Task: estimate the the Boltzmann equation for a metal (r2SCAN, scaled by Ziman's formula, with PBEsol's spin-orbit correction) result for ordered Hf₀.₅Zr₀.₅N (P4/mmm) (spin-orbit: if heavy).
Answer: r2SCAN Ziman electron-phonon resistivity at 77 K, SOC-corrected where applicable 1.79 μΩ-cm

Task: estimate the the Boltzmann equation for a metal (r2SCAN, scaled by Ziman's formula, with PBEsol's spin-orbit correction) result for Mg2HfN2 (P-3m1) (spin-orbit: if heavy).
Answer: r2SCAN Ziman electron-phonon resistivity at 77 K, SOC-corrected where applicable 1.20 μΩ-cm